compound & symmetry & system & method & remark & result \\
\hline
B1 yttrium monosulfide (001) & - & film thickness 8.2 Å & DFT (PBEsol) & - & density of electronic states g(E) within roughly 0.2 eV on either side of the Fermi level 0.334 states/eV per atom \\
tetragonal BaZrO3 (barium zirconate) & I4/mcm, no. 140 & calcium substituting for zirconium (Ca_Zr), Ca doping level: 8.33% & r2SCAN meta-GGA & - & net magnetic moment of the simulation cell (spin only) 2 μB; highest spin moment of any atom 0.099 μB \\
monoclinic AuPd8Sr3 & C2/m, no. 12 & neutral missing strontium atom (v_Sr) (20-fold site), supercell of 36 atoms & r2SCAN meta-GGA & - & density of electronic states g(E) within roughly 0.4 eV on either side of the Fermi level 0.646 states/eV per atom \\
cinnabar-type mercury selenide & - & iridium substituting for mercury (Ir_Hg), 1 of 12 replaced & rev-vdW-DF2 & - & calculated HOMO-LUMO energy gap ΔEHL 0.000 eV \\
Zn6AgAu8 & - & slab model of the (0001) surface, ca. 11 Å thick, in the ordered crystal's own setting, outermost Au sites occupied by Cu & HSE06 hybrid DFT & doubtful & density of electronic states g(E) within roughly 0.2 eV on either side of the Fermi level 0.277 states/eV per atom \\
Ge2Sb2Se5 & P-3m1 & - & HSE06@PBE & - & calculated min. direct gap 0.454 eV \\
hexagonal Pt3Ir3V2 & P-6m2, no. 187 & iron substituting for vanadium (Fe_V) (site 2 of 2), 1 of 6 replaced & r2SCAN meta-GGA & doubtful: the cells may be in different spin or electronic states, so their differences needn't come from the stated change & density of electronic states g(E) within roughly 0.4 eV on either side of the Fermi level 0.740 states/eV per atom \\
monoclinic ordered Hf0.25Zr0.5Ti0.25S2 & Pm, no. 6 & isolated sheet, N = 2 layers & r2SCAN+D3(BJ) & - & directionally averaged hole effective mass (harmonic mean) 0.259 m0 \\
YMnSiN & - & (100) film, about 7 Å thick (on the ordered crystal's own axes), with Ni for the outermost Mn & DFT (PBEsol) & - & vacuum work function 3.46 eV \\
monoclinic Cs3BAs2 (110) & C2/c, no. 15 & film thickness 13.5 Å & HSE06 hybrid DFT & - & calculated min. direct gap 1.763 eV \\
rhombohedral Cr4LaSe8 & R-3m, no. 166 & - & DFT (PBEsol) & - & cell parameter a 7.211 Å; lattice constant c 20.23 Å \\
monoclinic CdGeBr4 & C2/m, no. 12 & isolated sheet, N = 2 layers & rev-vdW-DF2 & - & electron affinity 4.24 eV \\